monoclinic Ca3Hf2ZrAs6 [#12] by r²SCAN → absorption of a small sphere in water (400 to 700 nm) 16 μm²/μm³, absorption of a small sphere in water (700 to 1350 nm) 3.6 μm²/μm³
triclinic ScPSe3S [#2] by r²SCAN+rVV10 → elastic constant (C45) 1.9 GPa, elastic constant (C46) -0.5 GPa, elastic constant (C56) 1.9 GPa
orthorhombic CaPbMn2F8 [#65] by r²SCAN+U → nearest neighbours (Mn–F) 2.08 Å, nearest neighbours (Ca–F) 2.24 Å, nearest neighbours (Pb–F) 2.41 Å
rhombohedral Co2NiCu [#166] by r²SCAN → reflectance (450 nm) 60 %, reflectance (550 nm) 63 %, reflectance (633 nm) 66 %, reflectance (650 nm) 66 %
monoclinic BaMg6Zn3 [#11] by r²SCAN → plasma frequency 3.72 eV, rms Fermi velocity 5.30 ×10⁵ m/s, resistivity times mean free path 20.6 ×10⁻¹⁶ Ω m², lowest plasma frequency 3.03 eV, highest plasma frequency 4.61 eV, resistivity times mean free path along best axis 14.3 ×10⁻¹⁶ Ω m²
La2PdAuGe2 [P-6m2] by r²SCAN → states at the Fermi level 0.34 per eV per atom
monoclinic La4Ti9Si4O30 [#12] by r²SCAN+U → log moment slope with log volume 0.32, hydrostatic bulk modulus 147 GPa
tetragonal WNi9Sb2 [#123] by r²SCAN → net spin moment (with spin-orbit coupling) 1.62 μB per formula unit